Calculated properties

[r²SCAN] cubic RuSb3 (#204): volume = 25.4 Å³/atom